| compound | case | functional | remark | Arrhenius Ea of the reaction from the adsorbed state at 250 °C [eV] | log10 of the surface reaction rate constant relative to the adsorbed state, k in s⁻¹, T = 250 °C | common logarithm of the rate coefficient for the reverse process (per second) at 250 °C | log10 of the probability of reaction per gas-surface collision at 250 °C |
|---|---|---|---|---|---|---|---|
| amorphous SiO2 film surface with an areal OH density of 4.1/nm² | reaction O-H* + Ta(NMe2)5 → O-Ta(NMe2)4* + HNMe2 (Ta(NMe2)5 = pentakis(dimethylamido)tantalum) at a full inhibitor layer of (dimethylamino)trimethylsilane (bound by SiMe3(NMe2) + H* → SiC3H9* + C2H7N; 2.8 per nm²), less one molecule per cell,, in-plane cell area 1.45 nm², pressure of the gas 10 Pa | transition-state theory on ωB97M-V//r2SCAN+rVV10 | not checked against measurements; one patch of a glass that a learned potential made; the slab has a lower form; with estimated vibrations | 0.63 | 5.2 | 4.7 | -7.6 |